{"formula": "surface reaction Si2H6* → SiH3SiH2* + H* on silicon-terminated NiSi2(111) precovered with 1.7 PF3/nm²", "case": "slab cell with a surface area of 1.15 nm²", "xc": "harmonic transition-state theory on RPBE//rev-vdW-DF2", "log10 of the reactive sticking probability at 300 °C, assuming no blocking by the layer": -10.5}
{"formula": "reaction MoCp2Cl2* → Mo(cyclo[CCHCHCHCH])CpCl2* + H* on Mo(110) precovered with 11.4 H per nm²", "case": "slab cell with a surface area of 1.75 nm²", "xc": "harmonic transition-state theory on RPBE//rev-vdW-DF2", "remark": "any barrier to entering the layer is left out; may be too fast, as any rise to the separated fragments isn't counted", "log10 of the reactive sticking probability at 300 °C, assuming no blocking by the layer": -10.3}